compound & symmetry & method & remark & energy of formation [eV per atom] \\
\hline
As$_3$Cs$_2$ & Fmmm, no. 69 & DFT-r2SCAN & - & -0.60 \\
NbSn$_2$ & I4/mcm, no. 140 & DFT-PBEsol & - & -0.17 \\
ZnW2Cu12 & C2/m & DFT-r2SCAN & - & 0.15 \\
Cr$_4$N & Fdd2, no. 43 & DFT-r2SCAN & - & 0.10 \\
Sn$_5$Te$_7$ & P$\bar{3}$m1, no. 164 & rVV10 & - & -0.22 \\
Co2SnGe & P21/c & DFT-HSE06 & doubtful: it includes the strain energy of another functional's geometry & 0.16 \\
As$_2$In$_5$SbSnTe & P1, no. 1 & PET-OMat-S (machine-learned potential) & - & -0.17 \\
AsIn$_2$Sb & Pmc2$_1$, no. 26 & DFT-r2SCAN & - & -0.29 \\
BiInPd$_2$Zr$_2$ & I$\bar{4}$2d, no. 122 & DFT-HSE06 & - & -0.79 \\
FeSeO & P21/c & DFT-PBEsol & - & -0.64 \\
AuCa$_5$Zn$_4$ & P4/mmm, no. 123 & r²SCAN+D3(BJ)-ATM & - & -0.35 \\
N$_4$V$_2$Zr & Cmcm, no. 63 & DFT-PBEsol & - & -1.25 \\